Computed values

[rev-vdW-DF2] α-cristobalite SiO2(101) with 4.9 single silanols per nm², band of the antisymmetric C-H stretch of CH3 bonded to O (6 modes per cell) at the reacting site before the step O-Hf(OMe)3* + H2S → O-Hf(OMe)2(SH)* + MeOH (earlier: Hf(OMe)4 monomer binds at O-H and loses OMe as MeOH), 1.6 nm² cell: average length of the bonds undergoing the stretching vibration = 1.104 angstrom